[HISS] Si dangling bond (backed by three O) with added O near the interface of nitrided SiO2 on Si(001), 5.9 Å into the amorphous SiO2 from interface 1 (remark: one site in one model; the site was built around H, so may be tight; a lower structure may be missing; the passivant also bonds to other atoms; not checked against measurements): E(products) − E(reactants) for passivation by atom exchange with molecular O₂, with εF at silicon midgap = -3.67 eV, ΔE_pass for H₂O → H₂ passivation (exothermic < 0), EF at midgap of Si = -0.91 eV
[r²SCAN] N vacancy with added O near the interface of Si₃N₄ on the polar faces of GaN, 3.9 Å into the GaN from interface 1, the Ga face, (0001), of GaN against Si3N4 (remark: one site in one model; not checked against measurements): passivation energy ΔE_pass w.r.t. molecular O₂ at EF − E_VBM = Eg/2 in GaN (< 0 if exothermic) = -5.32 eV, passivation reaction energy (negative if exothermic) from H2O, releasing H2 (Fermi level at mid-gap of GaN) = -2.84 eV